Computed values

At the Boltzmann equation in r2SCAN level, ordered Mg0.75Zn0.25S (P-43m) shows a fractional contribution of intermode tunnelling to κ_ph at room temperature from the phonon Boltzmann equation in r2SCAN of 1.53 %, a r2SCAN Boltzmann-transport lattice thermal conductivity anisotropy (highest/lowest direction) at room temperature of 1.00, a r2SCAN BTE phonon thermal conductivity κ_ph in the direction of poorest heat conduction at room temperature of 17.75 W/(m·K), a r2SCAN BTE mode-averaged phonon linewidth normalized by frequency at room temperature of 0.78 %, an average lattice thermal conductivity at room temperature from the Boltzmann transport equation with r2SCAN of 17.75 W/(m·K) and a r2SCAN orientationally averaged lattice thermal conductivity κ_lat for 20 nm grains at room temperature of 4.88 W/(m·K). According to Eliashberg theory (on r2SCAN's linear response, with PBEsol's spin-orbit correction), thorium monoarsenide (Fm-3m) has a λ_ep⟨(ħω)²⟩ in r²SCAN, including any correction for spin–orbit coupling of 84 meV² and an α²F-weighted log-average phonon energy from r2SCAN, including any correction for SOC of 12.2 meV. According to r2SCAN+rVV10, SnInTe2 (R-3m) has a net spin moment of 0.0 μB per atom. At the DFT (r2SCAN) level, Th3BaAs4 (R-3m) shows a logarithmic average phonon frequency ω_log in r2SCAN of 12.7 meV, a λ⟨ω²⟩ (r2SCAN) of 60 meV² and a thermodynamic critical field μ₀H_c(T = 0 K) of 0 mT. According to r2SCAN+rVV10, Ag3KTeSe (C2/m) has a D_calc of 6.17 g/cc, an energy above the lowest-energy combination of other phases of 23 meV per atom and a cohesive energy E_c of 3.05 eV atom⁻¹. At the r2SCAN+rVV10 level, the (11-20) 2H-zinc selenide surface shows a γ_surf of 0.5 J/m^2. In the lab, ZnSe (F-43m) shows a surface energy of 0.6 J/m² ((110) face, fracture energy, fracture experiments). At the DFT (r2SCAN) level, DyCo12B6 (R-3m) (remark: 4f moments left out) shows a maximum local moment m_max of 1.35 Bohr magnetons, a saturation magnetic polarisation J_s of 0.60 T, an abs((N_↑ − N_↓)/(N_↑ + N_↓)) at E_F of 30 % and an energy of the lowest non-ferromagnetic order relative to the ferromagnetic state of 5 meV per magnetic atom. In the lab, it shows a saturation moment per atom of 0.1 μB (SrNi12B6 type, 77 K). According to hybrid DFT (HSE06), ZnCdMg2O4 (I-42m) has an atomic volume of 13 A^3/atom. At the Meep, on r2SCAN level, Sc2SiTe (Cmcm) shows a 193 nm extinction ratio as a wire-grid polarizer of 22.2 dB and a wire-grid transmittance T at λ = 193 nm of 30 %. According to a calculation of effective masses (r2SCAN on HSE06's structure, without spin-orbit coupling), Sr2Ge3O8 (C2/m) has an electron DOS mass of 0.38 mₑ, a hole density-of-states effective mass of 8.19 mₑ, a direction-averaged hole mass of 4.30 mₑ, a minimum CB to CB+1 separation ΔE_min around the CBM of 3.24 eV, a lightest principal electron mass of 0.31 mₑ and an effective electron mass m_n* in the direction of largest mass of 0.48 mₑ. According to linear response in r2SCAN, Li5Sn (P6/mmm) has a λ of 0.52. According to r2SCAN+rVV10, GaMg2CuS4 (Pmn2_1) has a mean refractive index change per unit pressure of 1.66 10⁻³ per GPa, a maximum stress-optic constant C of 14.94 per TPa, a maximum acousto-optic figure of merit M_2 for longitudinal waves of 1.17 10⁻¹⁵ s³/kg and a largest Brillouin scattering figure of merit n⁷p²/ρv of 91.0 10⁻⁹ m² s/kg.